Calculated properties

## NbTeSe [P3m1]
vdW-DF3-opt2 results
ρ_calc: 6.81 g/cm³
energy relative to competing phases: 41 meV/atom
N(E_F): 1.18 per eV per atom

## BrSZr [Pmmn]
rev-vdW-DF2 results
ρ_calc: 4.68 g/cm³
energy relative to competing phases: -2 meV/atom
N(E_F): 0.38 per eV per atom